| compound | space group | case | theory | volume per atom [Å^3/atom] |
|---|---|---|---|---|
| ordered Zr$_{0.75}$Ti$_{0.25}$Si | Pm, monoclinic | -2% uniaxial deformation along [010] | DFT (r2SCAN) | 17 |